[PBEsol ΔSCF on r²SCAN+rVV10 geometries] bare Co(0001), surface Co atom (bonded to 9 Co, and to O of the adsorbate; 0.1 Å above the adsorbate-free surface's top heavy atom; one of 2 alike) beside intact adsorbed MeCHO, coverage 1.19 per nm² (remark: its calibration, in a metal, may not carry over; about the mean of a spin-split line): Co 2p3/2 binding energy (referenced to the Fermi level, calibrated to one measured line) = 778.19 eV
[RPBE ΔSCF on r²SCAN+rVV10 geometries] clean Si-Co-Si trilayer-terminated CoSi₂(111), surface Co atom (bonded to 7 Si, and to Cl and Ti of the adsorbate; 0.4 Å below the adsorbate-free surface's top heavy atom) beside reacted TiCl4 (split into Cl3Ti (on Co and Si) and Cl (on Co and Si)), adsorbed at an areal density of 0.91/nm² (remark: its lab check passed, but had no case like this; its calibration, in a metal, may not carry over; other products may be lower): Co 2p3/2 binding energy (referenced to the Fermi level, calibrated to one measured line) = 778.48 eV